With mBEEF, we obtain for hafnium on the zirconium site (site 2 of 2) in Zr4GaC2P (P-6m2) (dopant: Hf, 25%) a DOS near EF (about ±0.4 eV) of 0.353 states/eV per atom.

With DFT-HSE06, we obtain for Pb5STe4 (Immm) a crystallographic density Dx of 7.962 g cm⁻³, an average nearest-neighbor distance ⟨dNN⟩ of 3.159 angstrom, an a-axis length of 4.515 angstrom, a b lattice parameter of 6.432 angstrom, a c-axis length of 22.67 angstrom and an average bond length from Te to its 6 closest atoms of 3.239 angstrom.

With r2SCAN0, we obtain for BiSb3Se2Te4 (Pm) a computed energy gap of 1.0 eV.

With r2SCAN+D3(BJ)+SOC, we obtain for Au4GaSnSb2 (I4/mmm) a DOS near EF (about ±0.4 eV) of 0.435 states/eV per atom.

Calculations on the (100) surface of BeP2 (P21/c) (7.9 Å film) with PET-OMAD-S+D3(BJ) (machine-learned potential) yield a surface formation energy of 1.2 J m-2.

With DFT-r2SCAN, we obtain for Zn substituting for Cu in Rh2Cu (P-3m1) (1 in 9) a substitution energy E_sub of -0.8 eV.

Calculations on a (110)-oriented Hf5In3 surface (P4/mmm) (film thickness 10.9 Å) with DFT-PBEsol yield a surface formation energy of 1.7 J m-2.

Calculations on indium on the molybdenum site (site 3 of 3) in a sheet of TaMo3ReS10 (site fraction 1/6) with DFT-PBEsol yield an a-axis length of 3.223 angstrom, a b lattice parameter of 13.93 angstrom, a thickness t measured between outermost atomic centres of 3.224 angstrom, an average distance from the dopant site to its 6 nearest neighbors of 2.574 angstrom and a per-atom area change ΔA/A0 of 3.472 %.

With sX-LDA, we obtain for a nanosheet of Bi4Sb2SeTe8 (Cm) (2 layers thick) (remark: doubtful) an ionisation energy of 5.6 eV.

With r2SCAN+rVV10, we obtain for SnGe3O4 (P1) a formation energy per atom of -1.3 eV atom⁻¹.

With r2SCAN-L, we obtain for a (0001)-oriented SnSb3 surface (R-3m) (film thickness 11.0 Å) a WF of 4.5 eV.

Calculations on neutral hydrogen at an interstitial site in MnAu9Ag2 (P4/mmm) (24-atom supercell) with PBEsol+DMFT (remark: not the ground state) yield a maximum long-time d-shell magnetic moment in the paramagnetic phase of 3.884 μB and a max. instantaneous d moment of 3.960 μB.

With DFT-HSE06, we obtain for a (010)-oriented AcCN2F surface (P21/m) (film thickness 12.3 Å) an EA of 1.0 eV.

With MACE-MPA-0 (machine-learned potential), we obtain for YbNi2AsP (Fmm2) a bulk modulus B of 108 GPa.

Calculations on a neutral hydrogen-site vacancy in H4MnO2Cl2 (C2/m) (36-atom supercell) with DFT-r2SCAN (remark: not the ground state) yield a mean radial displacement of the defect's first coordination shell (positive outward) of 0.113 angstrom and a displacement d_max of the most displaced host atom of 0.420 angstrom.

Calculations on lead on the gallium site (next to 1 P and 3 Sb) in InGa4P2Sb3 (Cm) (site fraction 1/12) with DFT-HSE06 (remark: doubtful: it includes the strain energy of another functional's geometry) yield a substitution energy E_sub of 1.8 eV.